Simulation summary

1. Al₃Sc in Pm3̄m, free-standing 1.3 nm thick (110) film, 9 atomic layers thick, Al-terminated top and bottom, top side covered with 4.2 ordered O adatoms per nm², current in the [11̄0] direction at 300 K: RPBE on rescaled r2SCAN geometries (remark: not checked against measurements) ballistic conductance per unit width 5.95 G₀/nm, ballistic Landauer conductance per cross-sectional area G/A 0.350 ×10¹⁵ S/m², bulk-normalized ballistic conductance per area 0.624, conductivity ratio σ/σ_bulk assuming equal, constant relaxation times 0.292, ballistic conductance relative to the clean film along the same crystal direction 0.820
2. H interstitial in amorphous In-Ga-Zn-O (In:Ga:Zn = 1:3:2), 168-atom supercell, sample 1: DD-PBE0 + transition-state theory with r2SCAN prefactors (remark: a learned potential made the glass; the activation energy is too high, to judge by measurements) log10 D (cm²/s) at 100 °C, q = +1 -19.4